Simulation summary

AgZnVS4 (space group I-4); r2SCAN+rVV10; lesser of the donor's d share of the valence edge and the acceptor's d share of the conduction edge: 20 %